Compound & Space group & Case & Functional & Remark & Hole mass (harmonic mean over directions) [m_e] \\
\hline
cubic potassium cadmium fluoride & Pm-3m, no. 221 & - & GGA-PBE & doubtful & 1.075 \\
Mg3CdZn2O6 & Cm & +2% biaxial strain in the (001) plane, other dimensions held & GGA-PBE & doubtful & 0.955 \\
AuKNa2O2 & Imm2, no. 44 & - & GGA-PBE & doubtful: the gap is so narrow that the bands may be inverted & 1.306 \\
cubic strontium hafnate & Pm-3m, no. 221 & - & LDA & doubtful & 1.276 \\
AlGaIn2O6 & Cm, no. 8 & +0.8% uniaxial strain parallel to [010] & GGA-PBE & doubtful & 4.015 \\
Sc2InGaN4 & Pmm2 & - & SCAN & doubtful & 0.616 \\
Al3GaO8Zn2 & Cm, no. 8 & under biaxial strain of +1.6% in the (100) plane & LDA & doubtful & 1.632 \\
AlLi2O4Rh & P-3m1, no. 164 & - & AM05 & doubtful & 5.234 \\